DFT-PBEsol run on trigonal GaAlNAs in No. 156, neutral native arsenic interstitial, periodic cell with 36 atoms finished: density of states within about 0.4 eV of the Fermi level = 0.130 states/eV per atom
DFT-PBEsol run on GaAlPSb in R3m, neutral Ga vacancy, 28-atom cell finished: theoretical gap between filled and empty levels = 0.000 eV
AM05 run on monoclinic Cu2NiSn (010) surface in No. 11, 4.3 Å thick layer finished: surface energy = 1.43 J/m2
MACE-MPA-0 (machine-learned potential) run on rhombohedral Al3Ga2As3Sb2 in No. 160 finished: formation energy = -0.29 eV/atom